Calculated properties

[CCSD(T) with measured sublimation enthalpies] reaction Ni(tmeda)Cl2(g) + CH3CH2OH(g) → Ni(s) + tmeda(g) + CH3CHO(g) + 2 HCl(g), tmeda: tetramethylethylenediamine: change in enthalpy on reaction, ΔH, at 298 K = 2.22 eV
[CCSD(T) with measured sublimation enthalpies] reaction WOCl4(g) + 3 HCOOH(g) → W(s) + 3 CO2(g) + 4 HCl(g) + H2O(g): change in enthalpy on reaction, ΔH, at 298 K = 0.18 eV
[ωB97M(2) with measured sublimation enthalpies and rev-vdW-DF2's formation energy of the solid] reaction 2 Ni(CH2CHCH2)2(g) + 3 Al(CH3)3(g) → Ni2Al3(s) + 4 CH3CHCH2(g) + 13/4 C2H4(g) + 5/2 CH4(g) (remark: the same calculation in ωB97M-V missed its lab check): change in enthalpy on reaction, ΔH, at 298 K = -2.17 eV
[CCSD(T) with measured sublimation enthalpies and rev-vdW-DF2's formation energy of the solid] reaction Ti(C6H6)2(g) + 2 SiH2I2(g) → TiSi2(s) + C6H6(g) + 3 C2H2(g) + 2 H2(g) + 4 I(g): change in enthalpy on reaction, ΔH, at 298 K = 11.24 eV
[CCSD(T) with measured sublimation enthalpies and rev-vdW-DF2's formation energy of the solid] the reaction TiCpCl3(g) + 1/2 Si2Cl6(g) + 7/2 H2(g) → TiSi(s) + CpH(g) + 6 HCl(g): change in enthalpy on reaction, ΔH, at 298 K = 5.05 eV
[ωB97M(2) with measured sublimation enthalpies] reaction Pt(CH3)2(cod)(g) + 10 H2O(g) → Pt(s) + 10 CO(g) + 19 H2(g), cod: 1,5-cyclooctadiene (remark: the same calculation in ωB97M-V missed its lab check): change in enthalpy on reaction, ΔH, at 298 K = 12.51 eV
[ωB97M(2) with measured sublimation enthalpies] reaction Cu(P(CH3)3)(acac)(g) + 11/2 O3(g) → Cu(s) + CH3C(O)CHO(g) + P(CH3)3(g) + 2 CO2(g) + 11/2 O2(g) + 3/2 H2O(g), acac: acetylacetonate (remark: the same calculation in ωB97M-V missed its lab check): change in enthalpy on reaction, ΔH, at 298 K = -20.58 eV
[ωB97M-V with measured sublimation enthalpies and rev-vdW-DF2's formation energy of the solid] reaction Cu(hfac)(cod)(g) + 3 [Al(CH3)2Cl]2(g) → CuAl2(s) + Al(hfac)(CH3)2(g) + 3 Al(CH3)Cl2(g) + cod(g) + 7/3 CH3CCH(g) + 35/6 H2(g), cod: 1,5-cyclooctadiene, hfac: hexafluoroacetylacetonate (remark: this method missed its lab check): change in enthalpy on reaction, ΔH, at 298 K = 8.50 eV
[CCSD(T) with measured sublimation enthalpies and rev-vdW-DF2's formation energy of the solid] reaction MoH2Cp2(g) + Si2H6(g) → MoSi2(s) + 2 CpH(g) + 3 H2(g): change in enthalpy on reaction, ΔH, at 298 K = -2.21 eV
[ωB97M-V with measured sublimation enthalpies] reaction Ir(CH2CHCH2)(CO)3(g) + 3 (CH3)2NNH2(g) → Ir(s) + 3 CH3NCH2(g) + 3 HCN(g) + 3 CO(g) + 11/2 H2(g) (remark: this method missed its lab check): change in enthalpy on reaction, ΔH, at 298 K = 4.98 eV
[ωB97M-V with measured sublimation enthalpies and rev-vdW-DF2's formation energy of the solid] the reaction Ni(EtCp)2(g) + 2 SiH4(g) → NiSi2(s) + 2 cyclo[C(CHCH3)CHCHCHCH](g) + 5 H2(g) (remark: this method missed its lab check): change in enthalpy on reaction, ΔH, at 298 K = 0.21 eV
[ωB97M(2) with measured sublimation enthalpies] reaction Co(CO)3(NO)(g) + 3/2 O2(g) → Co(s) + 3 CO2(g) + NO(g) (remark: the same calculation in ωB97M-V missed its lab check): change in enthalpy on reaction, ΔH, at 298 K = -4.44 eV
[ωB97M(2) with measured sublimation enthalpies] the reaction Mo(N(CH3)2)4(g) + 17/6 AlH3(N(CH3)3)(g) → Mo(s) + 17/6 AlH2(N(CH3)2)(g) + 17/6 N(CH3)3(g) + HN(CH3)2(g) + 3/4 H2(g) + 1/12 N2(g) + 1/3 CH4(g) (remark: the same calculation in ωB97M-V missed its lab check): change in enthalpy on reaction, ΔH, at 298 K = -0.78 eV
[ωB97M(2) with measured sublimation enthalpies and rev-vdW-DF2's formation energy of the solid] reaction 5 Al(CH3CH(CH2)CH3)3(g) + Ni(tmeda)Cl2(g) → NiAl3(s) + 2 AlCl(g) + 11 CH3C(CH2)CH3(g) + 6 CH3CCH(g) + C2H2(g) + 2 HCN(g) + 35/2 H2(g), tmeda: tetramethylethylenediamine (remark: the same calculation in ωB97M-V missed its lab check): change in enthalpy on reaction, ΔH, at 298 K = 28.92 eV
[ωB97M(2) with measured sublimation enthalpies and rev-vdW-DF2's formation energy of the solid] reaction 5 MoF5(g) + 34/3 SiH3CH3(g) → Mo5Si3(s) + 25/3 SiF3CH3(g) + 31/2 H2(g) + 3 CH4(g) (remark: the same calculation in ωB97M-V missed its lab check): change in enthalpy on reaction, ΔH, at 298 K = -41.74 eV
[ωB97M-V with measured sublimation enthalpies] the reaction Rh(EtCp)(chd)(g) + 69/4 O2(g) → Rh(s) + 13 CO2(g) + 17/2 H2O(g), chd: 1,3-cyclohexadiene (remark: this method missed its lab check): change in enthalpy on reaction, ΔH, at 298 K = -74.89 eV
[CCSD(T) with measured sublimation enthalpies and rev-vdW-DF2's formation energy of the solid] the reaction Sc(Me-amd)Cp2(g) + 1/3 Si3H8(g) → ScSi(s) + 2 CpH(g) + C2H4(g) + 2 HCN(g) + 11/6 H2(g), Me-amd: N,N'-dimethylacetamidinate: change in enthalpy on reaction, ΔH, at 298 K = 5.57 eV
[ωB97M(2) with measured sublimation enthalpies and rev-vdW-DF2's formation energy of the solid] reaction 2 Ni(dmap)2(g) + SiH2I2(g) → Ni2Si(s) + 2 Hdmap(g) + 2 CH3N(CH3)CH2C(CH3)O(g) + H2(g) + I2(g), Hdmap: 1-dimethylamino-2-propanol, dmap: 1-dimethylamino-2-propoxide (remark: the same calculation in ωB97M-V missed its lab check): change in enthalpy on reaction, ΔH, at 298 K = 1.44 eV
[CCSD(T) with measured sublimation enthalpies and rev-vdW-DF2's formation energy of the solid] reaction Ti(N(CH3)2)3Cp(g) + [AlCl3]2(g) + 3 H2(g) → TiAl(s) + AlCp(g) + 3/2 HN(CH3)2(g) + 3/2 CH3NCH2(g) + 6 HCl(g): change in enthalpy on reaction, ΔH, at 298 K = 11.53 eV
[ωB97M(2) with measured sublimation enthalpies] reaction Ru(C6H6)(chd)(g) + 8 O3(g) → Ru(s) + 12 CO2(g) + 7 H2(g), chd: 1,3-cyclohexadiene (remark: the same calculation in ωB97M-V missed its lab check): change in enthalpy on reaction, ΔH, at 298 K = -65.11 eV
[ωB97M(2) with measured sublimation enthalpies and rev-vdW-DF2's formation energy of the solid] overall reaction Ru(CO)5(g) + 2 Al(C2H5)3(g) = RuAl2(s) + 6 C2H4(g) + 5 CO(g) + 3 H2(g) (remark: the same calculation in ωB97M-V missed its lab check): change in enthalpy on reaction, ΔH, at 298 K = 5.30 eV
[ωB97M-V with measured sublimation enthalpies and rev-vdW-DF2's formation energy of the solid] reaction Ni(iPr-dad)2(g) + 1/2 [AlCl3]2(g) + 3/2 H2(g) → NiAl(s) + 2 iPr-dad(g) + 3 HCl(g), iPr-dad: 1,4-diisopropyl-1,4-diazabutadiene (remark: this method missed its lab check): change in enthalpy on reaction, ΔH, at 298 K = 2.64 eV